Q: What does r2SCAN+rVV10 give for a free-standing (211) film of 5 cation layers cut from antipolar orthorhombic (Pbca) HfO2 (indexed on a 10.0 × 5.2 × 5.0 Å cell, with 4 H2O taken up on each face per 89 Å² cell) (remark: the same calculation in HSE06 missed its lab check; sensitive to the arrangement of H; the k-mesh can miss a band edge)?
A: The ionisation energy (from the bulk band edge, face with the higher vacuum level) is 6.77 eV and the ionisation energy (from the bulk band edge, face with the lower vacuum level) is 6.56 eV.

Task: estimate the one-shot HSE06 on r2SCAN+rVV10 orbitals and geometries result for a Pca2_1 Hf0.5Zr0.5O2 (011) slab in vacuum (8 cation layers) (polar axis c, Hf and Zr in alternate planes, with 2 × (F⁻ added on the positive face and O replaced by F on the negative face) per 37 Å² cell, faces named by its polarization as cut) (remark: not checked against measurements; the film left that phase as it relaxed, and what it became depends on the search; the k-mesh can miss a band edge).
Answer: ionisation energy (polarization's positive face) 6.85 eV, ionisation energy (polarization's negative face) 6.85 eV, electron affinity (polarization's positive face) 1.44 eV, electron affinity (polarization's negative face) 1.44 eV and computed band gap (counting any surface states) 5.41 eV